| compound | space group | theory | remark | result |
|---|---|---|---|---|
| Cd2Br5Cl | C2 | DFT-PBEsol | - | hole effective mass (harmonic mean over directions) 2.214 m_e; shear modulus (VRH average) 1.84 GPa; Young's modulus (Voigt–Reuss–Hill average) 4.67 GPa; maximum zone-centre phonon frequency ω_max of the modelled cell 247.7 cm⁻¹; alloy formation enthalpy from the C2 parent compounds CdBr3 and CdCl3 -14.87 meV atom⁻¹; polycrystalline Poisson's ratio ν (Hill average) 0.267 |
| RbHgBiBr3Cl3 | P1 | DFT-PBEsol | doubtful: two programs disagree under PBEsol | hole effective mass (harmonic mean over directions) 3.329 m_e |
| GeSnS2Se2 | Pm | BEEF-vdW | doubtful | hole effective mass (harmonic mean over directions) 0.705 m_e |
| RbCuS | I4/mmm, #139 | DFT (LDA) | - | hole effective mass (harmonic mean over directions) 1.395 m_e |
| Mg4STe3 | Cm, #8 | TASK | - | hole effective mass (harmonic mean over directions) 0.590 m_e |
| CsBaBr3 | I4/mcm, #140 | DFT-PBEsol | doubtful | hole effective mass (harmonic mean over directions) 1.675 m_e |
| Ag2ZnSnS4 | Pc | r2SCAN+D3(BJ)-ATM | - | hole effective mass (harmonic mean over directions) 0.422 m_e |
| Cs2Rb2Au2AsP | Pm, #6 | EV93 | - | hole effective mass (harmonic mean over directions) 1.599 m_e |
| Sr2P2O7 | C2/m | TASK | doubtful | hole effective mass (harmonic mean over directions) 3.060 m_e |
| Mg2HgZnTe4 | P3m1, #156 | DFT-PBEsol | - | hole effective mass (harmonic mean over directions) 0.183 m_e; shear modulus (VRH average) 13.80 GPa; Young's modulus (Voigt–Reuss–Hill average) 37.14 GPa; second-order elastic constant C11 59.53 GPa; second-order elastic constant C12 31.58 GPa |
| LiIrAs2O6 | R3, #146 | DFT (LDA) | doubtful: it relaxed to a cell whose proportions differ from the given one's by over 8% | hole effective mass (harmonic mean over directions) 2.910 m_e |
| LiLuTe2 | R-3m | DFT-PBEsol | - | hole effective mass (harmonic mean over directions) 0.329 m_e; shear modulus (VRH average) 23.97 GPa; Young's modulus (Voigt–Reuss–Hill average) 59.16 GPa; second-order elastic constant C11 78.59 GPa; second-order elastic constant C12 20.32 GPa |
| PbSn4Te5 | R-3m, #166 | HISS | doubtful | hole effective mass (harmonic mean over directions) 0.047 m_e |
| K2SnGeBr6 | R3 | DFT-r2SCAN | doubtful: this method may have relaxed the cell to another structure than the given one | hole effective mass (harmonic mean over directions) 0.481 m_e |
| LiSr2AgSb2 | P-6m2, #187 | DFT-PBEsol | - | hole effective mass (harmonic mean over directions) 0.093 m_e; shear modulus (VRH average) 30.56 GPa; Young's modulus (Voigt–Reuss–Hill average) 73.97 GPa; second-order elastic constant C11 104.2 GPa; second-order elastic constant C12 30.00 GPa |
| CrCdGaF6 | P312, #149 | DFT-PBEsol | doubtful: two programs disagree under PBEsol | hole effective mass (harmonic mean over directions) 2.182 m_e |